formula & space group & method & remark & net spin moment [μB per atom] & measured \\
\hline
spinel manganese thiochromite & Fd-3m & vdW-DF-cx & - & 0.1 & saturation moment per atom = 0.181 μB (spinel, 4.2 K, at 10 kOe) \\
EuGeS4Zn & Fddd & revPBE & in its own antiferromagnetic order & 0.0 & - \\
B2 GaRu & - & GGA-PBE & - & 0.0 & - \\
szomolnokite (FeSO4·H2O) & C2/c & revPBE+D3 & D3 may have made this false; in its own antiferromagnetic order & 0.0 & - \\
Pd2TiIn & Fm-3m & revPBE & - & 0.0 & - \\
C15 Co2Hf & - & optB86b-vdW & - & 0.2 & - \\
KYbW2O8 & C2/c & optB86b-vdW & - & 0.1 & - \\
C15 LaRh2 & Fd-3m & rVV10 & - & 0.0 & - \\
α-manganese sulfate & - & PBE0 & in its own antiferromagnetic order & 0.0 & - \\
C3Fe7 & Pnma & RPBE & - & 1.3 & - \\
niobium triselenide & P2_1/m & PBE+D3 & - & 0.0 & - \\
rutile FeF2 & P42/mnm & r²SCAN-L & in its own antiferromagnetic order & 0.0 & FeF2 (amorphous): saturation moment per atom = 1.3 μB (film, approximate; saturated at high field, below 21 K, magnetization) \\